{"formula": "low-density a-InGaZnO4 (ρ = 4.75 g/cm³)", "case": "Ga atom (bonded to 4 O at 1.83 to 1.89 Å), pristine structure from quench run 6", "xc": "HSE06 on r2SCAN geometries", "remark": "such values missed their lab check; a learned potential made the glass", "quadrupole coupling C_Q of ⁷¹Ga [MHz]": -19.1}